Computed values

[DFT (LDA)] HfZrNi2Sn2 in R3m, uniaxial strain ∥ [0001]: +1%: electron effective mass m* = 0.51 m_0
[MACE-MPA-0 (machine-learned potential)] VMnN in I-4m2: ΔEf = -0.61 eV per atom
[DFT (LDA)] VCl3, sheet, +2.4% biaxial strain in its plane: theoretical band-gap energy = 0.00 eV
[DFT-PBEsol] In8P3As2Sb3 in Pm, -1.5% biaxial strain in the (100) plane: energy relative to the unstrained structure = 4.622 meV per atom, mean biaxial stress (tension positive) = -1.699 GPa